Computed values

Within HSE06, V_N near the interface of SiO2 and Si3N4, with SiO2 on top (1.8 angstroms inside the Si3N4 (amorphous) from interface 1) (remark: one site in one model; a metastable level; the defect moves or rebonds away from this site; this method missed its lab check) is found to have an ε(+1/0) − E_VBM, a-Si3N4 of 2.47 eV and an ε(0/-1) − E_VBM, a-Si3N4 of 2.34 eV.
Within HSE06, the V_O–Si_Al center in rhombohedral lanthanum aluminium oxide (energetically preferred configuration in each charge state) (remark: rough, as the host's stress is far from linear; not checked against measurements) is found to have an E_f(strained) − E_f(unstrained) for q = +1 at E_F = E_VBM, hydrostatic ΔV/V_0 = -1.5% of -97 meV, an E_f(strained) − E_f(unstrained) for q = +1 at E_F = E_VBM, hydrostatic ΔV/V_0 = +1.5% of 87 meV, a strain-induced shift in formation energy under +2% in-plane biaxial strain on (001), q = +1, E_F = E_VBM of 260 meV, a change in defect formation energy at -1% strain under uniaxial stress along [100] for charge state +1, most favorable orientation, Fermi level at the VBM of 42 meV and a change in defect formation energy at +1% strain under uniaxial stress along [100] for charge state +1, most favorable orientation, Fermi level at the VBM of 46 meV.
An O atom (in C11H10Co2O5; bonded to C, and to 2 Mo of the surface) of the adsorbed product of the step CCTBA → CO* + C11H10Co2O5* (CCTBA dissociates at its Co-C bond) on bare Mo(110) (coverage 0.89 per nm²) was studied in PBEsol ΔSCF on r2SCAN+rVV10 geometries (remark: not checked against measurements; the product may have lower forms), where its ΔE_B(O 1s) + Φ(adsorbate-free surface), relative to gaseous Co2(CO)6(HC≡CtBu), O bonded to C equals -3.29 eV.
Within HSE06 at r2SCAN's lattice, the Si_Hf–Mg_Hf center in HfO2 (hafnium(IV) oxide) [Pca21, orthorhombic] (charge state -2, C1 symmetry) (remark: the structure may be metastable in r2SCAN) is found to have an interatomic distance d_Si–O from the defect Si, averaged over 2 adjacent O atoms of 1.682 Å.
Within RPBE at r2SCAN's lattice, B on Si's site next to P on Si's site in 3C-SiC [F-43m] (3C polytype, charge 0, Cs symmetry, local vibrational mode: the 3rd highest of 4, in a phonon gap) (remark: its lab check passed, but had no case like this) is found to have a harmonic frequency ω of 711 cm⁻¹.
Within r2SCAN, In_P near the Al2O3/InP(001) interface with In termination of the InP (7.8 Å into the InP from interface 2, the lower cation-terminated (001) face of InP against Al2O3, at a site bonded to 4 In) (remark: one site in one model; one charge is only metastable; the same calculation in HSE06 missed its lab check) is found to have an E(-1/-2) − E_V, with E_V of InP of 1.13 eV.
A Cl atom (bonded to W) of intact adsorbed WCl6 on clean NiAl(110) (θ = 1.08 nm⁻²) was studied in PBEsol ΔSCF on r2SCAN+rVV10 geometries (remark: not checked against measurements; partly dissociated, with a bond stretched by over 18%; may be in another magnetic state; at best metastable, as a reacted form is lower; a charge-transfer final state, so the main line may lie higher), where its ΔBE(Cl 2p3/2) vs. Cl bonded to W in WCl6(g) (adsorbate-free surface work function Φ added) equals -3.25 eV.
Within r2SCAN+rVV10, the band of the antisymmetric Mo-Cl stretch of Cl bonded to Co and Mo (one mode per cell) at the reacting site after the step MoOCl4 → MoOCl3* + Cl* on Co(0001) (clean) (A_cell = 0.8 nm²) (remark: such values missed their lab check in r2SCAN+rVV10; the product may have lower forms) is found to have a harmonic frequency ω of 335 cm⁻¹.
The etch step (*Si)SiF3 + F2(g) → *SiF + SiF4(g) (F2 breaking the last Si-Si back bond; once the site has reacted with 2 HF) on H-Si(110) surface with each top Si atom singly terminated (1.25 nm² slab model) was studied in rev-vdW-DF2//r2SCAN+rVV10 (remark: not checked against measurements; may include the relief of strain in an etched pit), where its net energy change from isolated reactants to isolated products equals -8.77 eV.
Within r2SCAN+rVV10//rev-vdW-DF2, RhF6 adsorbed on Rh(111) already carrying 23.8 B adatoms per square nanometre (lateral cell area: 1.01 nm²) (remark: the same calculation in rev-vdW-DF2 missed its lab check on clean surfaces; the surface itself rearranges; the layer rearranges into a lower form than its reference; an adsorbed state may be short-lived; the layer has a lower arrangement that the search missed; the slab's lower magnetic state isn't used) is found to have an E_ad (negative = bound) of -7.82 eV.
Vacancy-mediated germanium diffusion in Mo3Al [Pm-3n, cubic] (starting from Ge_Mo + V_Mo, lowest-energy pair with Ge moved to the Al site) was studied in r2SCAN (remark: this method missed its lab check; an upper bound), where its Q at fixed vacancy concentration equals 1.67 eV.
Within RPBE, copper at the coincidence-lattice interface between Mo(110) and the Si-terminated (111) face of cubic 3C-SiC (solute coverage 1 atom per 0.84 nm², 6:5 coincidence cell, 19.5° rotation, SiC strained 2.3% and 0.2%) (remark: the same calculation in r2SCAN missed its lab check; an idealized interface, with no sites tried inside the SiC; includes a transfer of charge that parted faces wouldn't have) is found to have a change in ideal work of separation per segregant atom, Rice-Wang thermodynamic model, segregant on the SiC fracture surface (negative if embrittling) of -0.56 eV.
Within ωB97M-V/SMD//B3LYP-D4, the aqueous cleavage of the Si-Ge bond of SiH2(OH)-GeH3 (a cluster model of SiGe) by water (helped by NH3) (3 further explicit waters, etchant at 1 mol/L, associative path) (remark: this method missed its lab check) is found to have a relative Gibbs energy of the post-reaction complex (25 °C, separated reactants as zero) of -61.2 kJ mol⁻¹.
The reaction O-H* + O-Zr(NMe2)3* → (O)2Zr(NMe2)2* + HNMe2 (later ligand exchange; following O-H* + Zr(NMe2)4 → O-Zr(NMe2)3* + HNMe2; the grafted Zr is bonded to one O and two OH of the surface) on hydroxylated hexagonal La2O3(0001), with 10.0 OH per nm² (1.20 nm² cell) was studied in ωB97M-V//r2SCAN+rVV10 (remark: not checked against measurements), where its ΔE_rxn (separated products) equals 0.31 eV, its reaction energy ΔE before by-product desorption, products adsorbed equals -0.48 eV and its energy needed to release the adsorbed product into the gas phase equals 0.78 eV.
polar orthorhombic (Pca21) HfO2 with Sc on 6.25% of the cation sites and compensating vacancies on 1.56% of the O sites (clamped to the polar phase's (111) plane at -3% biaxial strain, in its own lowest orientation, one quasi-random Hf30Sc2O63 cell) was studied in r2SCAN+rVV10 (remark: not checked against measurements), where its smallest pseudocubic lattice constant equals 4.973 Å, its intermediate-length cell edge in the pseudocubic setting equals 5.007 Å and its max(a_pc, b_pc, c_pc) equals 5.154 Å.
Within HSE06, V_O–H complex near the a-SiO2/a-InGaZnO4 interface (0.1 angstroms inside the SiO2 (amorphous) from interface 2) (remark: one site in one model; the passivant doesn't stay bonded at the defect) is found to have a total spin magnetic moment (q = +1) of 0.00 μB, a distance from the H atom to its nearest bonded neighbor, O, in the +1 charge state of 0.982 Å and an IAO atomic charge of H for the defect in charge state +1 of 0.37 e.